one Ag interstitial in porous carbon-doped oxide (SiCOH) with a methyl-to-Si ratio of 2/3, -1 charge state, Fermi level at the middle of the gap, averaged over supercells using the most stable site in each
functional: HSE06 on r2SCAN geometries
remark: not checked against measurements; the glass is a bond-switching model
solution energy relative to a free Ag atom: 2.04 eV

Ni3Si (space group Pm-3m), interstitial Ag
functional: RPBE on r2SCAN geometries
remark: not checked against measurements; it pushes an atom of Ni off its site
Ag defect formation energy (reference: elemental bulk Ag): 4.58 eV

vanadium metal (space group #229), vacancy-trapped fluorine, F neighboring 5 V, incl. vacancy formation, μ_F from F$_{2}$(g)
functional: PBEsol on rescaled r2SCAN geometries
remark: not checked against measurements; run without spin, though r2SCAN would give the crystal moments
solution energy without ZPE correction: -0.92 eV
E$_{sol}$ incl. r2SCAN ZPE: -0.89 eV

titanium disilicide (space group #63), Co$_{\mathrm{Si}}$ center, lowest-energy inequivalent site, rich limits bounded by the elemental phases or spontaneous vacancy formation, competing compounds not considered
functional: optB86b-vdW on r2SCAN geometries
remark: not checked against measurements
defect formation energy of dissolved Co, Ti-rich chemical potentials, bulk Co reference: -1.04 eV
defect formation energy of dissolved Co, Si-rich chemical potentials, bulk Co reference: -0.19 eV

an extra Ir atom in amorphous Nb2O5, charge +2, Fermi level at mid-gap, mean over cells' lowest sites
functional: PBEsol on r2SCAN geometries
remark: not checked against measurements; a learned potential made the glass; charge or spin leaves the guest in some cells; the glass settled further in some cells
solution energy with respect to elemental bulk Ir: 2.29 eV
solution energy relative to a free Ir atom: -6.08 eV

HfC (space group Fm-3m), Rh on C's site, rich limits set by the pure elements or spontaneous vacancies, ignoring other compounds
functional: RPBE on r2SCAN geometries
remark: not checked against measurements
defect formation energy of dissolved Rh, Hf-rich chemical potentials, bulk Rh reference: 3.55 eV
defect formation energy of dissolved Rh, C-rich chemical potentials, bulk Rh reference: 4.67 eV

additional hafnium atom in the amorphous Si$_{3}$N$_{4}$ matrix, +3 charge state, Fermi level at the middle of the gap, averaged over supercells using the most stable site in each
functional: PBEsol on r2SCAN geometries
remark: not checked against measurements; a learned potential made the glass; the guest binds to a flaw of the glass in some cells; charge or spin leaves the guest in some cells
solution energy with respect to elemental bulk Hf: 1.60 eV
solution energy relative to a free Hf atom: -5.46 eV

titanium monosilicide (space group #62), Al$_{\mathrm{Si}}$ center, chemical potentials bounded by the elemental phases or spontaneous vacancy formation, competing compounds not considered
functional: optB86b-vdW on r2SCAN geometries
remark: not checked against measurements
defect formation energy of dissolved Al, Ti-rich chemical potentials, bulk Al reference: -0.66 eV
defect formation energy of dissolved Al, Si-rich chemical potentials, bulk Al reference: 0.89 eV

normal-density amorphous SiO$_{2}$ generated by bond switching, one HCl molecule, lowest-energy site in one cell, centered 3.26 Å from the nearest atom of the pristine glass, shortest contact H–O 2.01 Å
functional: rev-vdW-DF2 on r2SCAN+rVV10 geometries
remark: not checked against measurements; the glass is a bond-switching model
dissolution energy (referenced to the free gas, negative if favorable): -0.44 eV

Ru-Al compound Ru$_{2}$Al$_{3}$ (space group #139), Al-site vanadium, lowest-energy inequivalent site
functional: optB86b-vdW on r2SCAN geometries
remark: not checked against measurements
solution energy of V relative to bulk V and bulk Al: 0.47 eV

Ni2Si (space group Pnma), Pt on Ni's site, the lowest of the inequivalent sites
functional: optB86b-vdW on r2SCAN geometries
remark: not checked against measurements
solution energy of Pt relative to bulk Pt and bulk Ni: 0.13 eV

Ru-Ti compound RuTi (space group #221), Ge$_{\mathrm{Ru}}$ center
functional: optB86b-vdW on r2SCAN geometries
remark: not checked against measurements
solution energy of Ge relative to bulk Ge and bulk Ru: 1.11 eV